Simulation summary

* MgNaO$_{4}$RbTi (space group I$\bar{4}$): DFT-PBEsol strongest Raman line above 50 cm⁻¹ 759 cm⁻¹, scattering efficiency of the strongest Raman line above 50 cm⁻¹ 83.6 10⁻⁹ per cm and steradian, scattering efficiency of all the Raman lines above 50 cm⁻¹, longitudinal ones aside 216.4 10⁻⁹ per cm and steradian, share of the strongest Raman line in the area of all above 50 cm⁻¹, longitudinal ones aside 39 %, highest vibration at Γ, without the longitudinal shift 759 cm⁻¹
* LiSb$_{2}$ (space group Fm$\bar{3}$m): DFT (r2SCAN) strongest Raman line above 50 cm⁻¹ 104 cm⁻¹, highest vibration at Γ, without the longitudinal shift 307 cm⁻¹
* HgCl2 (space group Pnma): DFT (r2SCAN) strongest Raman line above 50 cm⁻¹ 305 cm⁻¹, scattering efficiency of the strongest Raman line above 50 cm⁻¹ 925.7 10⁻⁹ per cm and steradian, scattering efficiency of all the Raman lines above 50 cm⁻¹, longitudinal ones aside 2083.3 10⁻⁹ per cm and steradian, share of the strongest Raman line in the spectrum's area 44 %, highest vibration at Γ, without the longitudinal shift 372 cm⁻¹
* H$_{6}$MgSi (space group R$\bar{3}$): DFT-PBEsol strongest Raman line above 50 cm⁻¹ 723 cm⁻¹, scattering efficiency of the strongest Raman line above 50 cm⁻¹ 2570.6 10⁻⁹ per cm and steradian, scattering efficiency of all the Raman lines above 50 cm⁻¹, longitudinal ones aside 5931.6 10⁻⁹ per cm and steradian, share of the strongest Raman line in the area of all above 50 cm⁻¹, longitudinal ones aside 43 %, highest vibration at Γ, without the longitudinal shift 1959 cm⁻¹